DFT results

α-cristobalite SiO2(101) with 4.9 single silanols per nm², C atom (in C5H7HfO2; bonded to H, 2 C and Hf; one of 5 alike) of the adsorbed product of the step O-Hf(C5H5)(NMe2)(OH)* + H2O → O-Hf(C5H5)(OH)2* + HNMe2 (earlier: HfCp(NMe2)3 binds at O-H and loses NMe2 as HNMe2, then H2O replaces the grafted group's NMe2 with OH, releasing HNMe2), coverage 0.61 per nm² by r2SCAN on r2SCAN+rVV10 geometries (remark: the product may have lower forms) -> ground-state q_Bader(C) -0.24 e, final-state Bader charge of C, including the core-hole charge -1.30 e, screening electrons gained by the adsorbate with the core hole (Bader count, which overstates charge transfer) 0.10, max–min spread in initial-state C 1s chemical shifts among like atoms 0.07 eV
(2×2)-O_hcp/Ru(0001) at θ_O = 0.25, C atom (in C7H5O2Ru; bonded to H, 2 C and Ru; one of 5 alike) of reacted RuCpEt(CO)2 (split into C7H5O2Ru (on Ru) and C2H5 (on Ru)), θ = 0.99 nm⁻² by r2SCAN on r2SCAN+rVV10 geometries (remark: other products may be lower) -> ground-state q_Bader(C) -0.14 e, final-state Bader charge of C, including the core-hole charge -1.23 e, screening electrons gained by the adsorbate with the core hole (Bader count, which overstates charge transfer) 0.81, max–min spread in initial-state C 1s chemical shifts among like atoms 0.08 eV
bare Mo(110), C atom (bonded to 3 H and C) of intact adsorbed BuSH, coverage 0.89 per nm² by r2SCAN on r2SCAN+rVV10 geometries (remark: at best metastable, as a reacted form is lower; the hole is probably overscreened in this small cell) -> final-state Bader charge of C, including the core-hole charge -1.12 e, screening electrons gained by the adsorbate with the core hole (Bader count, which overstates charge transfer) 0.38
bare Si(100), with buckled dimers (p(2×2)), C atom (bonded to H and 2 C; one of 2 alike) of intact adsorbed Pt(MeCp)Me3, coverage 0.85 per nm² by r2SCAN on r2SCAN+rVV10 geometries (remark: partly dissociated, with a bond stretched by over 18%; at best metastable, as a reacted form is lower; less sure, as electrons probably drifted into a level that the hole pulls down) -> final-state Bader charge of C, including the core-hole charge -1.24 e, screening electrons gained by the adsorbate with the core hole (Bader count, which overstates charge transfer) 0.25